Computed values

crystal	symmetry	case	theory	remark	result
amorphous In-Ga oxide (In:Ga = 1:5)	-	Ga atom (bonded to 6 O at 1.95 to 2.08 Å), defect-free, quenched sample 7	LAK on r2SCAN geometries	such values missed their lab check; a learned potential made the glass	⁷¹Ga quadrupole coupling C_Q (eQV_zz/h) 14.9 MHz
ditungsten nitride (W2N)	I41/amd	Be hopping between interstitial positions	DFT (r2SCAN)	-	QTAIM (Bader) net atomic charge of Be at the saddle point 1.20 e; magnetic moment of Be at the transition state 0 μB; relaxation volume ΔV_rel at the transition state 15.4 Å^3; d_min(Be-N) at the TS 1.61 angstrom
α-cristobalite SiO2(101) surface with 4.9 single silanol groups/nm²	-	reaction O-GaMe2* + Me2NNH2 → O-GaMe(NHNMe2)* + CH4 (co-reactant's ligand exchange; following O-H* + GaMe3 → O-GaMe2* + CH4; the grafted Ga is bonded to one O and one OH of the surface), 1.63 nm² cell	r2SCAN+rVV10	-	highest occupied level of the slab relative to the vacuum level before the reaction -6.75 eV; lowest unoccupied orbital energy of the unreacted slab on the vacuum scale -1.49 eV; change in outward electric dipole moment per cell on forming the activated complex from the unreacted surface 0.86 e Å
single Mg adatom on H/Ru(0001) (θ_H = 1 ML in fcc hollows)	-	-	RPBE	the same calculation in r2SCAN+rVV10 missed its lab check on barriers	lowest hopping diffusion barrier 0.299 eV
the gas-phase insertion GeCl4 + SiHCl → GeCl3SiHCl2	-	-	r2SCAN-D4//ωB97X-D3(BJ)	the same calculation in ωB97M-V missed its lab check on activation energies	H(TS) − H(separated reactants) at 298 K on the singlet (S = 0) surface -15.0 kJ mol⁻¹
Si3H8* → SiH3SiHSiH3* + H*, Ni/Si-terminated NiSi(111), 0.6 iPr-dad nm⁻² precoverage	-	1.54 nm² cell, iPr-dad: 1,4-diisopropyl-1,4-diazabutadiene	harmonic transition-state theory on rev-vdW-DF2	this method missed its lab check on clean surfaces' barriers; an adsorbed state may be short-lived; getting through the layer probably has a higher barrier; no saddle, as the path falls straight to the products	200 °C forward rate constant, log10(k/s⁻¹) 13.0; 300 °C forward rate constant, log10(k/s⁻¹) 13.0; 400 °C forward rate constant, log10(k/s⁻¹) 12.9
(2×2) phase of fcc-site O on Pt(111) at 1/4 ML coverage	-	adsorbed product of the step Ru(dmbd)(CO)3 → C9H9O3Ru* + H* (Ru(dmbd)(CO)3 dissociates at a C-H bond of one of the diene's methyls; dmbd = 2,3-dimethylbutadiene), coverage 0.94 per nm²	r2SCAN on r2SCAN+rVV10 geometries	the program warned about the relaxation's electronic state; the product may have lower forms	work function after adsorption 4.83 eV
CH2CHCCH* on Al-terminated Ni2Al3(10-11)	-	-	detailed balance with unit sticking on optB88-vdW//rev-vdW-DF2	the same calculation in rev-vdW-DF2 missed its lab check on binding energies	log10 k_des(200 °C) in s⁻¹ -19.3; log10 k_des(300 °C) in s⁻¹ -12.6; log10 k_des(400 °C) in s⁻¹ -7.9
isolated slab with 8 metal-atom layers built from bulk ferroelectric Pca21 HfO2 in the (101) orientation	-	polar axis c, with 3 H2O taken up on each face per 36 Å² cell	r2SCAN+rVV10	not checked against measurements; it may have no barrier to the lower form; sensitive to the arrangement of H; only metastable; the k-mesh can miss a band edge	IP of the P+ surface 3.98 eV; depth of the conduction band minimum below the vacuum level of the positive polar face 0.78 eV; calculated bandgap (counting any surface states) 3.20 eV
CH3C(C)CH2(ads) → CH3C(C)CH(ads) + H(ads) on Si-terminated Mo5Si3(110)	-	-	optB88-vdW//rev-vdW-DF2	the same calculation in rev-vdW-DF2 missed its lab check	reaction barrier measured from the adsorbed reactant 1.34 eV
reactant complex of the gas-phase ligand exchange NiCp(NO) + Al(CH3)3 → Ni(CH3)(NO) + Al(CH3)2Cp	-	singlet	r2SCAN-D4//ωB97X-D3(BJ)	not checked against measurements; spin-contaminated	enthalpy at 298 K with respect to the infinitely separated reactants -25.3 kJ mol⁻¹
amorphous In-Zn-O with In:Zn = 1:3	-	O atom (neighbours Zn at 1.90 Å (which has 4 O), Zn at 1.91 Å (4 O), Zn at 1.96 Å (4 O), In at 2.17 Å (6 O)), defect-free, quenched sample 5, 1 eV broadening, energy scale calibrated to ZnO's measured peak	LAK with a full core hole on r2SCAN geometries	not checked against measurements; a learned potential made the glass	oxygen K-edge photoabsorption cross section at peak 1 of 2 1.19 Mb; σ_peak (O K-edge, 2nd of 2 peaks) 0.86 Mb
Co adatom on Zn(0001)	-	-	RPBE	the same calculation in r2SCAN+rVV10 missed its lab check on barriers; the adatom is metastable, as it's lower once it enters or rearranges the surface; functionals disagree on its spin	lowest hopping diffusion barrier 0.270 eV; adatom–substrate atom exchange barrier 0.489 eV
a free-standing (110) film of 9 cation layers cut from rock salt (Fm-3m) GaN	-	bare	r2SCAN+rVV10	not checked against measurements; it may have no barrier to the lower form; only metastable	ECoN in cation layer 1 from the surface (mean of both sides) 3.9; ECoN in cation layer 2 from the surface (mean of both sides) 5.6; ECoN in cation layer 3 from the surface (mean of both sides) 5.9; ECoN in cation layer 4 from the surface (mean of both sides) 6.0; ECoN in cation layer 5 from the surface (mean of both sides) 6.0
polar Pca2_1 Hf0.5Zr0.5O2(001) slab between the Ta faces of two TaN(111) electrodes shorted together	-	8 cation planes thick, ordered alloy, rock-salt TaN strained to fit the film, abrupt single-domain model, polarization counted from cubic fluorite, with 1/2 O added and 1/2 H added for each outermost cation at its top interface, polarized away from the top interface	PBEsol on r2SCAN+rVV10 geometries	not checked against measurements; an electrode reconstructed; a band edge may be pinned at the Fermi level; an electrode reconstructed in the reference capacitor	top-interface CBO shift from the stoichiometric-interface value -0.63 eV
bilayer of H-WSTe (Te-W-S from the bottom) on H-WSTe (S-W-Te from the bottom) sliding from AbA BcB to AbA CaC stacking	-	sites lettered from the bottom, anions in capitals	optB86b-vdW	not checked against measurements	in-plane lattice parameter a constrained to the monolayer value 3.343 angstrom; electrostatic potential step change (top − bottom, in vacuum) 35.1 mV; switchable 2D polarisation (half the magnitude of the change in vertical dipole per unit area) 0.156 pC/m; monolayer C11^2D 121.4 N/m; monolayer C12^2D 20.5 N/m
4H-silicon carbide	-	complex formed by a Mg-on-Si substitution and C on the Si site, in its lowest form at each charge	DFT (r2SCAN)	the spin is unsure; not checked against measurements	minimum principal component of the elastic dipole tensor for q = 0 (positive = expansive) -4.5 eV; middle principal value of the elastic dipole tensor Pij at q = 0 (positive = expands the crystal) -0.1 eV; largest principal value of the elastic dipole tensor in charge state 0 (positive for lattice expansion) 15.9 eV
w-aluminum nitride	-	complex formed by a N-site vacancy and a Ca-on-Al substitution, charge 0, atom: Al with 3 N at 1.85 to 1.90 Å, 1.9 Å from the defect	PBEsol ΔSCF on r2SCAN geometries	such values missed their lab check, which had only other elements	Al 2p core-level shift relative to the perfect crystal 0.13 eV
amorphous InGaZnO4 with 6.9 OH per nm²	-	band of the Al-O stretch of O bonded to Al and two Zn (one mode per cell) at the reacting site after the step O-H* + O-AlCl2* → (O)2AlCl* + HCl (earlier: AlCl3 monomer binds at O-H and loses Cl as HCl), 1.2 nm² cell	DFT (PBEsol)	not checked against measurements; one small patch, and a learned potential made the glass; other bonds also changed, which the equation doesn't show; the product may have lower forms	IR band intensity per simulation cell (electric field along the surface normal) 13 km/mol
α-Al2O3(0001) (hydroxylated, bridging OH: 15.3 nm⁻²)	-	band of the Al-O stretch of OH bonded to two Al (2 modes per cell) at the reacting site after the step O-SiMe3* + ZnEt2 → O-ZnEt* + SiMe3Et (earlier: SiMe3(NMe2) binds at O-H and loses NMe2 as HNMe2), 1.4 nm² cell	r2SCAN+rVV10	such values missed their lab check in r2SCAN+rVV10; the product may have lower forms; less sure, as it couples to atoms that were held	mean harmonic wavenumber weighted by IR intensity 665 cm⁻¹
amorphous In-Ga-O with In:Ga = 2:1	-	Ga atom (neighbours O at 1.84, 1.86, 1.86 and 1.89 Å; nearest metal Ga at 3.02 Å), defect-free, quenched sample 8	DFT (r2SCAN)	not checked against measurements; a learned potential made the glass	initial-state Ga 1s core-level binding energy shift relative to the Ga average in the defect-free film 0.10 eV
CH3 adsorbed on the clean m-ZrO2(-111) surface	-	coverage 0.75 per nm², intact	r2SCAN+rVV10	-	closest bonding distance of adsorbate C to surface Zr 2.79 angstrom; largest change in carbon-hydrogen bond length on adsorption 0.006 angstrom
gaseous MnMe(CO)	-	name: carbonyl(methyl)manganese	binary-encounter-Bethe (BEB) theory on G0W0 levels//ωB97X-D3(BJ)	not checked against measurements; a structure keeps a stray imaginary mode	peak total electron-impact ionisation cross-section 10.7 Å²; electron energy E_max at peak ionization cross section 82 eV
pristine W(110) slab	-	band of the bend of CH bonded to two C and three W (mixed with the bend of CH bonded to two C and W; the highest in wavenumber of 3 such; one mode per cell) at the reacting site after the step RuCp2 → Ru(C5H5)* + C5H5*, 1.1 nm² cell	rev-vdW-DF2	not checked against measurements; the product may have lower forms	IR band intensity per simulation cell (electric field along the surface normal) 0.0 km/mol
CHOH adsorbed on the (211) face of iridium with an existing adlayer of 1.6 EtCp/nm²	-	1.82 nm² cell	rev-vdW-DF2	this method missed its lab check on clean surfaces; the clean surface's cell may differ in width	coverage-induced change in adsorption energy from the clean surface (positive if weaker) -0.03 eV
gaseous NiO2	-	name: nickel dioxide	binary-encounter-Bethe (BEB) theory on G0W0 levels//ωB97X-D3(BJ)	not checked against measurements; a ground state's spin is unsure	total ionisation cross section σ_ion for 12 eV electrons 0.0402 Å²; total ionisation cross section σ_ion for 15 eV electrons 0.613 Å²; total ionisation cross section σ_ion for 20 eV electrons 1.87 Å²; total ionisation cross section σ_ion for 30 eV electrons 3.67 Å²; total ionisation cross section σ_ion for 50 eV electrons 5.54 Å²; total ionisation cross section σ_ion for 70 eV electrons 6.28 Å²
pristine copper (111) substrate	-	N atom (bonded to C and W) of intact adsorbed W(NtBu)2(NMe2)2, coverage 0.67 per nm²	r2SCAN+rVV10	-	r(N-C) 1.44 angstrom; r(N-W) 1.76 angstrom; height above the topmost non-hydrogen atom of the adsorbate-free surface 4.4 angstrom
bare AlAs(001)-c(4×4) (β structure)	-	reaction H2(g) → H* + H* (dissociative adsorption) at the two atoms of one dimer (bare As and bare As), the dimer is the middle one of its block, 1.28 nm² cell	r2SCAN+rVV10	other bonds change too	interatomic distance of the shorter of the two new H-As bonds after the reaction 1.51 angstrom; bond length d_H–As in the reaction product (longer of two new bonds) 1.56 angstrom
titanium disilicide (TiSi2)	Fddd	random substitution of titanium by iridium, 2.9 per 100 lattice sites, or 9% of the Ti sites	r2SCAN on PBEsol geometries	-	rough proportion of the projected density of states (PDOS) at the Fermi energy due to titanium 75 %; rough proportion of the projected density of states (PDOS) at the Fermi energy due to silicon 18 %; rough proportion of the projected density of states (PDOS) at the Fermi energy due to iridium 8 %
amorphous Ga-Zn-O with Ga:Zn = 1:2	-	Zn atom (bonded to 4 O; 3.27 Å from the defect) at an O vacancy with one H 4.0 Å away (charge -1; as H on metal; the missing O was bonded to 1 Ga and 2 Zn; the metals nearest to the vacant site are Zn at 1.4 Å, Zn at 1.7 Å, Ga at 2.1 Å, Ga at 3.1 Å and Zn at 3.2 Å)	DFT (r2SCAN)	such values missed their lab check; a learned potential made the glass; metals trap two of the electrons, and in HSE06 such forms are almost never as stable as charge +1	⁶⁷Zn quadrupolar coupling constant C_Q -14.0 MHz; quadrupolar asymmetry parameter ηQ 0.40
amorphous In-Zn oxide (In:Zn = 2:1)	-	In atom (with a share of the trapped electrons; neighbours O at 2.05, 2.17, 2.19 and 2.40 Å; nearest metal In at 2.94 Å; 1.55 Å from the defect) at an O vacancy (charge 0; the missing O was bonded to 2 In and 1 Zn; nearest metals In at 1.5 Å, In at 1.9 Å, Zn at 2.1 Å, Zn at 3.6 Å and In at 3.6 Å)	HSE06 on r2SCAN geometries	such values missed their lab check, which had only other elements; a learned potential made the glass; includes a lasting rearrangement of the glass	quadrupole coupling constant C_Q of ¹¹⁵In -235 MHz; quadrupolar asymmetry parameter ηQ 0.20
N vacancy with 2 H atoms added near the interface between Al2O3 and GaN(0001)	-	1.5 Å into the GaN from interface 1, the Ga face, (0001), of GaN against Al2O3	TASK	one site in one model; the passivant doesn't stay bonded at the defect; the defect moves or rebonds away from this site; includes a wider rearrangement of the stack; its depth differs with its charge; the same calculation in HSE06 missed its lab check	Fermi level position above the GaN VBM where the stable charge state changes between +5 and +3 0.93 eV; Fermi level position above the GaN VBM where the stable charge state changes between +3 and +1 1.13 eV